Computed values

Within rSCAN, willemite-II trisilicon tetranitride is found to have an energy relative to the P63/m structure of 100.4 meV/atom.